Calculations on Ba substituting for La in NaLaC2O6 in Pmc21 (1 in 4) with r²SCAN+rVV10 yield a total magnetization of the cell of 1 μB and a highest spin moment of any atom of 0.110 μB.
Calculations on N substituting for O (next to 2 Hf and 1 Sn) in HfSnO4 in Pmn21 (6.25% N) with LDA yield a total magnetization of the cell of 1 μB and a highest spin moment of any atom of 0.617 μB.